Computed values

## alpha-Al2O3 (space group R-3c), C on O's site, charge +2, C1 symmetry, local vibrational mode: the only one
r²SCAN results
remark: its lab check passed, but had no case like this; may lie within the host's longitudinal optical band
vibrational frequency in the harmonic approximation: 910 cm^-1
harmonic wavenumber ν̃ with the defect's carbon-12 atom replaced by carbon-13: 889 cm^-1

## β-phase Si3N4 (0001) surface with areal densities of 6.0 NH2/nm² and 6.0 NH/nm², band of the antisymmetric N-H stretch of hydrogen-bonded NH2 bonded to Si (the lower in wavenumber of 2 such; 3 modes per cell) at the reacting site after the step N-MoF5* + NH3 → N-MoF4(NH2)* + HF (earlier: MoF6 binds at N-H and loses F as HF; one surface proton had also moved), cell area 1.5 nm²
PBEsol results
remark: such values missed their lab check in r2SCAN+rVV10; the product may have lower forms
ω_harm (intensity-weighted mean): 3455 cm^-1

## α-cristobalite SiO2(101) surface with 4.9 single silanol groups per nm², band of the Si-O stretch of OH bonded to Si (mixed with the motion of the slab's own bonds; bend of OH bonded to Si; one mode per cell) at the reacting site before the step O-HfCl3* + N2H4 → O-HfCl2(NHNH2)* + HCl (earlier: HfCl4 binds at O-H and loses Cl as HCl), cell area 1.6 nm²
rev-vdW-DF2 results
remark: such values missed their lab check in r2SCAN+rVV10
vibrational frequency in the harmonic approximation: 946 cm^-1

## Si(001)-2×1 with adsorbed H on all spectator sites, band of the symmetric Si-H stretch of SiH3 bonded to Ge (2 modes per cell) at the reacting site after the step Si2H6(g) → SiH3* + SiH3* (at neighbouring atoms of two dimers in one row (bare Ge and bare Ge)), cell area 2.4 nm²
PBEsol results
remark: the product may have lower forms
ω_harm (intensity-weighted mean): 2127 cm^-1

## β-Ga2O3, C atom occupying an O lattice site complexed with H in an interstitial position (C_O–H_i), charge +3, at a 3-fold site of O, C1 but nearly Cs symmetry, local vibrational mode: the 3rd highest of 5, a bend or wag of H across its bond to C
PBEsol at r2SCAN's lattice results
vibrational frequency in the harmonic approximation: 1283 cm^-1

## monoclinic ZrO2 (space group No. 14), H in an interstitial position complexed with H in an interstitial position (H_i–H_i), charge 0, C1 symmetry, local vibrational mode: the 3rd highest of 4, a rattling of H2 mixed with its rotation, which is far from harmonic
r²SCAN results
vibrational frequency in the harmonic approximation: 1061 cm^-1

## gaseous Sb4, name: tetraantimony
ωB97X-D3(BJ) results
mode 1 harmonic frequency (6 modes sorted low to high): 162 cm^-1
mode 2 harmonic frequency (6 modes sorted low to high): 162 cm^-1
mode 3 harmonic frequency (6 modes sorted low to high): 212 cm^-1
mode 4 harmonic frequency (6 modes sorted low to high): 212 cm^-1
mode 5 harmonic frequency (6 modes sorted low to high): 212 cm^-1
mode 6 harmonic frequency (6 modes sorted low to high): 287 cm^-1

## 2H-MoS2, N atom occupying a S lattice site (N_S), 2H polytype, at the measured lattice, charge 0, C3v symmetry, local vibrational mode: the 2nd highest of 3, 2-fold degenerate
PBEsol results
vibrational frequency in the harmonic approximation: 559 cm^-1

## clean monoclinic HfO2(-111) surface, band of the C-H stretch of CH3 bonded to N (the 3rd highest in wavenumber of 3 such; one mode per cell) at the reacting site after the step SiMe3(NMe2) → SiMe3* + NMe2*, cell area 1.3 nm²
r2SCAN+rVV10 results
remark: such values missed their lab check in r2SCAN+rVV10; the product may have lower forms
vibrational frequency in the harmonic approximation: 2784 cm^-1
anharmonic frequency (Morse estimate): 2652 cm^-1
harmonic vibrational frequency upon H-to-D isotopic substitution: 2027 cm^-1

## otherwise H-covered Ge(110), band of the bend of GeH bonded to three Ge (4 modes per cell) at the reacting site after the step SiH2Cl2(g) → SiHCl2* + H* (at two bonded surface atoms (bare Ge and bare Ge)), 1.4 nm² cell
PBEsol results
remark: the product may have lower forms
ω_harm (intensity-weighted mean): 539 cm^-1

## GaN, H in an interstitial position complexed with a native N interstitial (H_i–N_i), charge +1, C1 symmetry, local vibrational mode: the highest of 7, mainly a stretch of N-H
PBEsol at r2SCAN's lattice results
vibrational frequency in the harmonic approximation: 3002 cm^-1

## clean Ru(0001), band of the rock of CH2 bonded to C and three Ru (one mode per cell) at the reacting site before the step Et* + H* → C2H6 (earlier: C2H6 dissociates at a bond to H), cell area 1.0 nm²
rev-vdW-DF2 results
remark: such values missed their lab check in r2SCAN+rVV10
vibrational frequency in the harmonic approximation: 598 cm^-1